Computed values

We ran r2SCAN+SOC on neutral antisite Nb on the Ti sublattice (site 1 of 3) in Ti3NbO8 (Pmm2, orthorhombic) (24-atom cell) and found that its N(E) within ~0.4 eV of EF is 0.527 states/eV per atom.

When AlRe8TiZr2 (P3m1, trigonal) is calculated with OFR2, the N(E) within ~0.4 eV of EF is 0.787 states/eV per atom.